Simulation summary

aqueous-phase conversion of [SiO(OH)₃]⁻ to [Si(C₂H₃NO₂)(OH)₃]⁻ by C₂H₅NO₂ with release of H₂O, ligand, in any protonation state: acetohydroxamate
functional: r2SCAN-D4/SMD//B3LYP-D4 with no outer waters
remark: not checked against measurements, and ωB97M-V/SMD's mean absolute error on binding constants is 8.1 log units
common logarithm of the reaction equilibrium constant at 25 °C: 3.8

complex formation equilibrium HF + [Zr(OH)₂(H₂O)₆]²⁺ ⇌ [ZrF(OH)(H₂O)₆]²⁺ + H₂O in aqueous medium
functional: ωB97M-V/SMD//B3LYP-D4 with 12 explicit outer waters
remark: not checked against measurements, and ωB97M-V/SMD's mean absolute error on binding constants is 1.8 log units
common logarithm of the reaction equilibrium constant at 25 °C: 7.0
ΔG°_rxn(25 °C): -39.7 kJ/mol

aqueous-phase conversion of [WO₂F(OH)₂(H₂O)]⁻ to [WO₂F₂(OH)(H₂O)]⁻ by HF with release of H₂O
functional: r2SCAN-D4/SMD//B3LYP-D4 with no outer waters
remark: not checked against measurements, and ωB97M-V/SMD's mean absolute error on binding constants is 8.1 log units
common logarithm of the reaction equilibrium constant at 25 °C: 8.6

[SbCl₂(OH)(H₂O)](aq) + H⁺(aq) + Cl⁻(aq) = [SbCl₃(H₂O)](aq) + H₂O
functional: PBE0-D3(BJ)/SMD//B3LYP-D4 with no outer waters and a literature proton hydration energy
remark: not checked against measurements, and ωB97M-V/SMD's mean absolute error on binding constants is 8.1 log units
common logarithm of the reaction equilibrium constant at 25 °C: 8.2

the aqueous equilibrium [Ge(OH)6]²⁻ + H2O2 ⇌ [Ge(HO2)(OH)5]²⁻ + H2O, ligand, in any protonation state: peroxide
functional: DLPNO-CCSD(T)/CBS//B3LYP-D4 plus ωB97M-V/SMD solvation with no outer waters
remark: not checked against measurements, and ωB97M-V/SMD's mean absolute error on binding constants is 8.1 log units
common logarithm of the reaction equilibrium constant at 25 °C: 4.4

aqueous-phase conversion of [Sb(OH)₄]⁻ to [Sb(HPO₄)(OH)₂(H₂O)]⁻ by H₃PO₄ with release of H₂O, ligand, in any protonation state: phosphate
functional: PBE0-D3(BJ)/SMD//B3LYP-D4 with no outer waters
remark: not checked against measurements, and ωB97M-V/SMD's mean absolute error on binding constants is 8.1 log units
common logarithm of the reaction equilibrium constant at 25 °C: 15.0

the aqueous equilibrium [Zr(OH)4(H2O)2] + C2H5NO2 ⇌ [Zr(C2H4NO2)(OH)3(H2O)] + 2 H2O, ligand, in any protonation state: acetohydroxamate
functional: r2SCAN-D4/SMD//B3LYP-D4 with 12 explicit outer waters
remark: not checked against measurements, and ωB97M-V/SMD's mean absolute error on binding constants is 1.8 log units
common logarithm of the reaction equilibrium constant at 25 °C: 7.8

substitution step from [VOF₃(H₂O)₂] + HF to [VOF₃(HF)(H₂O)] + H₂O in water
functional: DLPNO-CCSD(T)/CBS//B3LYP-D4 plus ωB97M-V/SMD solvation with no outer waters
remark: not checked against measurements, and ωB97M-V/SMD's mean absolute error on binding constants is 8.1 log units
common logarithm of the reaction equilibrium constant at 25 °C: -4.2

the aqueous equilibrium [TiO(OH)4]²⁻ + C2H4O3 ⇌ [TiO(C2H2O3)(OH)2]²⁻ + 2 H2O, ligand, in any protonation state: glycolate
functional: PBE0-D3(BJ)/SMD//B3LYP-D4 with no outer waters
remark: not checked against measurements, and ωB97M-V/SMD's mean absolute error on binding constants is 8.1 log units
common logarithm of the reaction equilibrium constant at 25 °C: 16.4

aqueous-phase conversion of [TeO(OH)₅]⁻ to [TeO(C₂H₄NO₂)(OH)₄]⁻ by C₂H₅NO₂ with release of H₂O, ligand, in any protonation state: glycinate
functional: r2SCAN-D4/SMD//B3LYP-D4 with 12 explicit outer waters
remark: not checked against measurements, and ωB97M-V/SMD's mean absolute error on binding constants is 1.8 log units
common logarithm of the reaction equilibrium constant at 25 °C: -6.4

the aqueous equilibrium [PtCl(OH)3(H2O)2] + Cl⁻ + H⁺ ⇌ [PtCl2(OH)2(H2O)2] + H2O
functional: PBE0-D3(BJ)/SMD//B3LYP-D4 with 12 explicit outer waters
remark: not checked against measurements, and ωB97M-V/SMD's mean absolute error on binding constants is 1.8 log units
common logarithm of the reaction equilibrium constant at 25 °C: 1.6

the aqueous equilibrium [MoO2(OH)2(H2O)] + C6H6O3 ⇌ [MoO2(C6H5O3)(OH)(H2O)] + H2O, ligand, in any protonation state: maltolate
functional: DLPNO-CCSD(T)/CBS//B3LYP-D4 plus ωB97M-V/SMD solvation with no outer waters
remark: not checked against measurements, and ωB97M-V/SMD's mean absolute error on binding constants is 8.1 log units
common logarithm of the reaction equilibrium constant at 25 °C: 7.2

aqueous-phase conversion of [MoO₃(OH)]⁻ to [MoO₃(C₂H₄NO₂)]⁻ by C₂H₅NO₂ with release of H₂O, ligand, in any protonation state: acetohydroxamate
functional: DLPNO-CCSD(T)/CBS//B3LYP-D4 plus ωB97M-V/SMD solvation with no outer waters
remark: not checked against measurements, and ωB97M-V/SMD's mean absolute error on binding constants is 8.1 log units
common logarithm of the reaction equilibrium constant at 25 °C: 4.6

the aqueous equilibrium [MoO3(OH)]⁻ + C6H8O7 ⇌ [MoO2(C6H6O7)(OH)]⁻ + H2O, ligand, in any protonation state: citrate
functional: PBE0-D3(BJ)/SMD//B3LYP-D4 with no outer waters
remark: not checked against measurements, and ωB97M-V/SMD's mean absolute error on binding constants is 8.1 log units
common logarithm of the reaction equilibrium constant at 25 °C: 6.6

the aqueous equilibrium [Hf(C2H5NO2)(OH)4(H2O)] + C2H5NO2 ⇌ [Hf(C2H4NO2)2(OH)2(H2O)] + 2 H2O, ligand, in any protonation state: glycinate
functional: DLPNO-CCSD(T)/CBS//B3LYP-D4 plus ωB97M-V/SMD solvation with no outer waters
remark: not checked against measurements, and ωB97M-V/SMD's mean absolute error on binding constants is 8.1 log units
common logarithm of the reaction equilibrium constant at 25 °C: 7.4

aqueous equilibrium [MoO3(OH)]⁻ + C6H5NO2 ⇌ [MoO3(C6H4NO2)(H2O)]⁻, ligand, in any protonation state: picolinate
functional: DLPNO-CCSD(T)/CBS//B3LYP-D4 plus ωB97M-V/SMD solvation with no outer waters
remark: not checked against measurements, and ωB97M-V/SMD's mean absolute error on binding constants is 8.1 log units
common logarithm of the reaction equilibrium constant at 25 °C: 3.4